Calculated properties

Within r²SCAN, Ni₃InSnSe₂ (R-3m) is found to have a real part of the dielectric constant at a wavelength of 633 nm of 2.8 and an ε″(633 nm) of 14.

Within r2SCAN+rVV10, BaAgN (C2/m) is found to have a real part of the dielectric constant at a wavelength of 633 nm of 0.90 and an ε″(633 nm) of 10.

Within r²SCAN, MgPdAgIn (F-43m) is found to have a real part of the dielectric constant at a wavelength of 633 nm of -7.5 and an ε″(633 nm) of 1.5.

WMo₁₄Al (P4/mmm) was studied in r²SCAN, where its real part of the dielectric constant at a wavelength of 633 nm equals -4.3 and its ε″(633 nm) equals 31.